Simulation summary

Within PBEsol interface line-up with HSE06 oxide band edges, the TiN/2.9 nm HfO2/0.4 nm SiO2 gate stack (cap plane: 1 Al + 1 Y, contact plane: 1 Pt + 1 Ru) is found to have an effective work function of 4.72 eV.